DFT results

## CoTe5 in P2/m, at p = 3 GPa
DFT-LDA results
remark: without LO-TO splitting
highest zone-center phonon: 249 cm-1

## platinum diselenide in R-3m
rVV10 results
remark: without LO-TO splitting
highest zone-center phonon: 212 cm-1

## Sc2SiGe in Amm2, +1.12% shear strain between [010] and [001]
r²SCAN results
remark: without LO-TO splitting
highest zone-center phonon: 333 cm-1

## MgHfNi2 in Fm-3m
optB88-vdW results
remark: without LO-TO splitting
highest zone-center phonon: 315 cm-1

## Na2HfSO6 in R-3
GGA-PBEsol results
remark: without LO-TO splitting
highest zone-center phonon: 906 cm-1

## Y2O2ClBr in P4mm
GGA-PBEsol results
remark: without LO-TO splitting
highest zone-center phonon: 542 cm-1

## boron trichloride in P63/m, at p = 1 GPa
rVV10 results
remark: without LO-TO splitting
highest zone-center phonon: 889 cm-1

## HfGaAl2 in P4/mmm
GGA-PBEsol results
remark: without LO-TO splitting
highest zone-center phonon: 312 cm-1

## CuGeAsS in R3m
GGA-PBEsol results
remark: without LO-TO splitting
highest zone-center phonon: 364 cm-1

## Ti2PtS4Se2 in C2/m
rVV10 results
remark: without LO-TO splitting
highest zone-center phonon: 343 cm-1

## ordered Mg0.5Hg0.5S0.25Se0.75 in P3m1, in the Cd2Hg2SSe3 lattice
MACE-MPA-0 (machine-learned potential) results
remark: without LO-TO splitting
highest zone-center phonon: 307 cm-1

## CaZr2TeO8 in Cmmm
MACE-MPA-0 (machine-learned potential) results
remark: without LO-TO splitting
highest zone-center phonon: 732 cm-1

## La3In2 in I4/mmm
GGA-PBEsol results
remark: without LO-TO splitting
highest zone-center phonon: 111 cm-1

## Ga5P2As2Sb in R3m
PET-OMat-S+D3(BJ) (machine-learned potential) results
remark: without LO-TO splitting
highest zone-center phonon: 359 cm-1

## Sr2Mg3O5 in Immm, ε_[001] = +0.8%, uniaxial
SevenNet-l3i5+D3(BJ) (machine-learned potential) results
remark: without LO-TO splitting
highest zone-center phonon: 568 cm-1

## Ni3Ge in I4/mmm
GGA-PBEsol results
remark: without LO-TO splitting
highest zone-center phonon: 290 cm-1